crystal  system  functional  remark  (+3/+2) triple donor level above the valence band [eV]  (+2/+1) double donor level above the valence band [eV]  (+1/0) donor level above the valence band [eV]  (0/-1) acceptor level above the valence band [eV]  (+3/+1) transition level above the valence band [eV]  (+1/-1) transition level above the valence band [eV]
O<sub>0.6364</sub>La<sub>0.1818</sub>Si<sub>0.1818</sub> glass  silver interstitial defect, mean over sites  r2SCAN meta-GGA  the same calculation in HSE06 failed its lab check; a learned potential made the glass  0.66  0.32  3.61  3.15  0.49  3.38